TiZn3 (space group P6_3/mmc)
functional: SCAN+rVV10
density of states within about 0.2 eV of the Fermi energy: 0.452 states/eV per atom